Computed values

[PET-OMat-S (machine-learned potential)] TiTaNbAl9 (No. 42): volume = 16.0 Å³ per atom